Simulation summary

Br2 Cl4 Mn1 Tl2 [I4/mmm] by r2SCANh -> maximum local spin moment 3.176 μ_B
C2 Hf3 Sn1 [P63/mmc], Bi_Sn, sublattice concentration 1/6 by DFT-PBEsol -> energy of substitution 0.74 eV